First-principles data

| Crystal | System | Method | Remark | VIE [eV] |
|---|---|---|---|---|
| gaseous Hf(CF3)(OMe)3 | name: trimethoxo(trifluoromethyl)hafnium | ωB97M-V//ωB97X-D3(BJ) | not checked against measurements; probably too low, as the hole spreads too widely | 10.22 |